Computed values

CdZn$_7$Se$_2$Te$_6$ (Pmm2), neutral Vac$_{Zn}$ (site 2 of 5), supercell of 32 atoms
functional: HSE
calculated widest band gap in the vicinity of the Fermi level: 1.784 eV
calculated E$_{LUMO}$ − E$_{HOMO}$: 0.000 eV

Sn$_2$Si$_9$C (P3m1)
functional: r²SCAN
lattice constant a: 3.842 Å
c-axis lattice parameter: 19.23 Å

Pd$_5$CuSn$_2$ (Pbam), neutral Vac$_{Sn}$, supercell of 32 atoms
functional: GGA-PBEsol
electronic DOS in a window of about ±0.4 eV centered on the Fermi energy: 0.287 states/eV per atom

Al$_2$SSe$_2$ (010) surface (Imm2), 11.3 Å thin film
functional: HSE
E$_{vac}$ − E$_{CBM}$: 3.61 eV